Calculated properties

Interstitial Ar diffusion in β-Si3N4 (P6_3/m) (path: the lowest for long-range travel along one line, charge 0) was studied in DFT-HSE06 (remark: not checked against measurements), where its diffusion barrier equals 0.05 eV, its activation volume for migration (positive when the barrier increases with pressure) equals -0.1 Å^3, its slope of migration energy vs. tensile biaxial strain in the (001) plane equals -6 meV/% and its strain derivative of the migration barrier for uniaxial stress along [100] (tensile strain positive) equals -2 meV/%.
7.6×10²⁰ cm⁻³ Te-doped SiC (polytype 3C, F-43m, Si-site dopant fraction 1.56%) (periodic neutral impurities, r2SCAN lattice of the undoped host, spin-orbit coupling neglected) was studied in TASK on r2SCAN geometries (remark: not checked against measurements), where its electron Fermi energy (E_F − E_c) with the donors replaced by host atoms and their electrons compensated by jellium equals 0.691 eV.
Within r2SCAN-D4//ωB97X-D3(BJ), gas-phase SiCl⁺ production via e⁻ + Si(SiH3)Cl → SiCl⁺ + SiH3 + 2e⁻ (remark: not checked against measurements) is found to have a thermodynamic threshold energy at 0 K of 9.73 eV.
Within harmonic transition-state theory on rev-vdW-DF2, the elementary step SiF4* → SiF3* + F* on Si-terminated MoSi2(112) (tetragonal phase) at an initial F* coverage of 14.5 nm⁻² (in-plane cell area 1.24 nm²) (remark: this method missed its lab check on clean surfaces' barriers; the surface itself rearranges; the layer rearranges into a lower form than its reference; the layer has a lower arrangement that the search missed; counts from the reactant's rearranged layer; the top may be too high, as its layer is in a higher form than the reactant's; may include a further rebuilding of the surface; only an estimate, as no saddle converged) is found to have a log10(k_f/s⁻¹) at 200 °C of -24.8, a log10(k_f/s⁻¹) at 300 °C of -18.7 and a log10(k_f/s⁻¹) at 400 °C of -14.3.